DFT results

crystal & space group & system & method & remark & result \\
\hline
4H-carborundum & - & Si vacancy, 4H polytype, Si(h) site, q = +2, no phonon-carrier scattering, defect concentration 1×10²⁰ cm⁻³ & HSE06 (partly with r2SCAN force constants) + T-matrix and Boltzmann transport & the same calculation in r2SCAN missed its lab check on dopants that give free carriers; the defect's scattering is probably a little low; the change in the bonds probably reaches beyond the atoms calculated; from a small supercell, whose images affect the defect strongly; a lower structure may have been missed; this charge state may not be the stable one & average phonon-defect scattering rate at 2 THz 2.2 ns⁻¹; average phonon-defect scattering rate at 3 THz 12 ns⁻¹; average phonon-defect scattering rate at 4 THz 40 ns⁻¹; average phonon-defect scattering rate at 6 THz 210 ns⁻¹; average phonon-defect scattering rate at 8 THz 270 ns⁻¹; average phonon-defect scattering rate at 12 THz 170 ns⁻¹ \\
neighbouring Sb_B + V_N pair in unsupported monolayer h-BN & - & - & HSE06 & such values missed their lab check & (+/0) thermodynamic transition level above the valence band edge 1.61 eV; absolute (+1/0) transition level (vacuum level = 0) -4.96 eV; (0/−) thermodynamic transition level above the valence band edge 3.68 eV; absolute (0/-1) transition level (vacuum level = 0) -2.89 eV \\
hexagonal La2O3 & P-3m1 & interstitial H next to interstitial H, charge -1, spin 1/2, about C2 symmetry, nucleus: La with 7 O at 2.35 to 2.87 Å and 1 H at 2.66 Å, 4.78 Å from the atom with the most spin, mean of 2 alike & HSE06 & this charge is never the stable one; the isotropic part lacks core polarization & ¹³⁹La isotropic hyperfine coupling constant 21.3 MHz; ¹³⁹La dipolar hyperfine term A_dip (A∥ = A_iso + 2A_dip) 3.16 MHz \\
amorphous form of InGaZnO₄ & - & O atom (bonded to 2 In and 1 Ga; 2.85 Å from the defect) at an O vacancy holding one H (charge +1; as H on metal; the missing O was bonded to 1 In and 3 Ga; nearest metals Ga at 2.0 Å, Ga at 2.3 Å, Ga at 2.4 Å, In at 2.5 Å and Ga at 3.7 Å) & r²SCAN & such values missed their lab check; a learned potential made the glass & ¹⁷O quadrupolar coupling constant C_Q 5.53 MHz; asymmetry parameter of the nuclear quadrupole interaction 0.38 \\
HfOF₂ in amorphous form & - & reaction HfCl2* + 2 F* → Hf vacancy + HfF2Cl2(g) at a top Hf atom (originally bonded to 6 F), 1.39 nm^2 surface supercell & ωB97M-V//r2SCAN+rVV10 & not checked against measurements; one site of one small amorphous model & energy to desorb the etch product 3.05 eV \\
O vacancy near the interface of SiO₂ on the polar faces of 4H-SiC & - & 0.4 Å into the amorphous SiO2 from interface 2, the C face, (000-1), of 4H-SiC against SiO2, total charge 0, reaction: Si-C + H2O → Si-OH + H-C & HSE06 + transition-state theory with a kT/h prefactor & one path at one site in one model; not checked against measurements & log10(kf/s⁻¹) with zero-point energy correction at 125 °C 10.5; log10(kf/s⁻¹) with zero-point energy correction at 400 °C 11.7; zero-point-corrected log10 of the reverse reaction rate in s⁻¹ at 125 °C -25.9; zero-point-corrected log10 of the reverse reaction rate in s⁻¹ at 400 °C -9.8 \\
the gas-phase dissociative ionization e⁻ + Sc(SH) → Sc + SH⁺ + 2 e⁻ & - & - & ωB97M-V//ωB97X-D3(BJ) & not checked against measurements; a ground state's spin is unsure; spin-contaminated & thermochemical threshold Eth(0 K) 13.59 eV \\
gaseous HfCl2(OCH2CF3) & - & name: dichloro(2,2,2-trifluoroethoxo)hafnium & ωB97M-V//ωB97X-D3(BJ) & not checked against measurements & electron affinity E(optimized neutral) − E(optimized anion) 1.21 eV \\
WCl₅ on the hydroxylated (1̄11) facet of monoclinic-phase HfO₂ bearing both terminal (2.3 nm⁻²) and bridging (2.3 nm⁻²) OH & - & coverage 0.76 per nm², reacted: split into WCl4 (on Hf and O) and Cl (on Hf), 1 W-Cl bond opened & HSE06-D3//r2SCAN+rVV10 & not checked against measurements; other products may be lower & reactive adsorption energy from the gas (negative if exothermic) -3.95 eV \\
Sn⁺ production in the gas phase through e⁻ + SnI → Sn⁺ + I + 2e⁻ & - & - & r2SCAN-D4//ωB97X-D3(BJ) & not checked against measurements & thermochemical threshold Eth(0 K) 10.11 eV \\
F-covered W(110) at a coverage of 14.2 F atoms/nm², starting from the clean surface & - & 0.85 nm^2 surface supercell & rev-vdW-DF2//r2SCAN+rVV10 & r2SCAN+rVV10 missed its lab check on level shifts & electronic work function 5.60 eV; Φ(modified) − Φ(unmodified) 0.60 eV \\
Cu₂O(100) with a bridging OH density of 5.6 nm⁻², as a model of the native oxide on Cu & - & reaction O-H* + Ru(chd)(CO)3 → O-Ru(CO)3(chd·H)* (Ru(chd)(CO)3 = tricarbonyl(1,3-cyclohexadiene)ruthenium), simulation cell cross-section 1.43 nm² & rev-vdW-DF2//r2SCAN+rVV10 & not checked against measurements & reaction energy to the adsorbed products, relative to the separated reactants 0.17 eV \\
gas-phase ion-pair formation e⁻ + guan → (CH3)2CHNC(N(CH3)2)NC(CH3)2⁺ + H⁻ + e⁻ & - & parent molecule: the neutral radical of the N,N'-diisopropyl-2-dimethylamidoguanidinato ligand & ωB97M-V//ωB97X-D3(BJ) & not checked against measurements & thermochemical threshold Eth(0 K) 7.55 eV \\
gas-phase dissociative ionization e⁻ + MoCpCl(CO) → MoCp(CO) + Cl⁺ + 2 e⁻ & - & - & r2SCAN-D4//ωB97X-D3(BJ) & not checked against measurements; a ground state's spin is unsure & thermochemical threshold Eth(0 K) 17.67 eV \\
Ni in place of one Rh atom in the top plane of the Rh(111) surface & - & - & RPBE on rescaled rev-vdW-DF2 geometries & the same calculation in rev-vdW-DF2 missed its lab check on pure metals & substitutional formation energy referenced to ferromagnetic solid Ni and to solid Rh 0.08 eV; segregation energy ΔE_seg referenced to a like site 4.3 Å beneath the surface (negative values favour this site) -0.16 eV \\
Co (0001), bare & - & reaction Ru(tmm)(CO)3 → C7H5O3Ru* + H* (by C-H scission; Ru(tmm)(CO)3 = tricarbonyl(trimethylenemethane)ruthenium) at a full inhibitor layer of (dimethylamino)trimethylsilane (bound by SiMe3(NMe2) → SiC5H14N* + ½ H2; 2.0 per nm²), less one molecule per cell,, simulation cell cross-section 1.47 nm² & optB88-vdW//r2SCAN+rVV10 & not checked against measurements; no path to this product was searched & reaction energy to the adsorbed products, relative to the separated reactants -2.73 eV \\
amorphous Al₂O₃/amorphous InGaZn₄O₇ heterostructure & - & added Al atom (bonded to 5 O at 1.78 to 2.03 Å; 2.3 Å into the amorphous InGaZn4O7 from the interface) at Al on Zn's site with added H (charge +2; 2.2 Å into the amorphous InGaZn4O7 from the interface) in a stack & PBEsol ΔSCF on HSE06 geometries & atoms' shifts narrowly missed their lab check; one small model of the interface; includes a wider rearrangement of the stack; the frozen core made Al's shifts 12% off in test molecules; includes this model's interface dipole & Al 2p CLS vs. mean BE inside defect-free a-Al₂O₃ 0.37 eV; Al 2p ΔBE (initial-state part, ref. mean BE inside a-Al₂O₃ without the defect) 0.78 eV; final-state contribution to the Al 2p core-level shift relative to the mean line inside defect-free amorphous Al₂O₃ -0.41 eV \\
amorphous 2:3:1 indium-gallium-zinc oxide & - & O atom (bonded to 3 In and 1 Ga at 1.90 to 2.30 Å), sample 2, generated by quenching, no defect introduced & r2SCAN with semicore states & such values missed their lab check; a learned potential made the glass & ¹⁷O quadrupolar coupling constant C_Q -2.29 MHz \\
amorphous Si3N4 with 4.3 NH2 and 4.3 NH per nm² & - & reaction N-H* + Hf(NO3)4 → N-Hf(NO3)3* + HNO3 at a full inhibitor layer of acetylacetone (enol) (bound by Hacac + NH2* → C5H7O2* + NH3; 3.4 per nm²), less one molecule per cell,, 1.16 nm² cell & HSE06-D3(BJ)//r2SCAN+rVV10 & not checked against measurements; its edge-sharing tetrahedra may be unusually reactive; one patch of a glass that a learned potential made; the slab has a lower form & E(separated products) − E(separated reactants) 0.90 eV \\
the aqueous cleavage of the Si-N bond of SiF3-NHSiH3 (a cluster model of silicon nitride) by water (helped by H3PO4) & - & 3 further explicit waters, etchant at 1 mol/L, associative path & ωB97M-V/SMD//B3LYP-D4 & this method missed its lab check; ωB97M-V's Si-N barriers are far below those from measured etch rates & activation free energy at 25 °C (largest rise from the reactants or any earlier minimum) 39.0 kJ/mol; log10 of the reaction rate per bond in 1/s from the Eyring equation at 25 °C with 1 M etchant 6.0; dilute-limit log k at 25 °C (k = second-order Eyring rate constant per bond in M⁻¹ s⁻¹) 6.0 \\
T-phase (P42/nmc) ZrO₂ (100) film with 8 layers of metal ions and vacuum on both sides & - & HCl adsorbed on both surfaces at 3 per 37 Å² each, indexed to lattice parameters 3.6, 3.6 and 5.2 Å & LDA on r2SCAN+rVV10 geometries & not checked against measurements; some molecules are loosely bound and turn easily; sensitive to the arrangement of H & unsigned vacuum potential jump ΔV_vac between opposite faces 0.00 eV \\
wurtzite gallium(III) nitride & P6₃mc, No. 186 & gold dopant on a gallium site (Au_Ga), M_tot = 1 μ_B at q = -1, M_tot = 0 μ_B at q = -2 & HISS & such values missed their lab check & emission FWHM at 0 K for electron capture in charge state -1 0.36 eV; emission FWHM at 0 K for hole capture in charge state -2 0.37 eV \\
wurtzite zinc(II) oxide & - & ruthenium dopant on a zinc site (Ru_Zn), charge +1, spin 5/2, about C3v symmetry, nucleus: O with 4 Zn at 1.97 to 2.01 Å, 3.19 Å from the atom with the most spin & DD-PBE0 on HSE06 geometries & - & a_iso(¹⁷O) -0.51 MHz; anisotropic part b of the ¹⁷O hyperfine interaction (A∥ = a_iso + 2b) -0.41 MHz; ¹⁷O quadrupole coupling constant 0.25 MHz; spin density integrated over the atom's Voronoi cell 0.008 electrons \\
V_OH defect (one H inside an O vacancy) in a-In-Ga-Zn-O with In:Ga:Zn = 1:1:4 & - & q = +1, d(H–Ga) = 1.64 Å, d(H–Zn) = 1.83 Å, d_min(H···O) = 2.80 Å & r²SCAN & a learned potential made the glass; this method's wavenumbers just missed their lab check & maximum harmonic vibrational wavenumber of H 1618 1/cm; Bader charge of H -0.46 e \\